bromine-modified silicon (100) (starting surface: clean, p(2×2) asymmetric dimers, amount added: 5.1 atoms/nm²), recoil ejection of Br from the surface, outermost Br coordinated to 1 Si of the surface, kicked straight out along the normal, lateral cell area 1.18 nm², 0 K
functional: r²SCAN
Br–Si bond length to the surface before the recoil: 2.23 angstrom
q_Bader of the kicked Br (before the kick): -0.65 e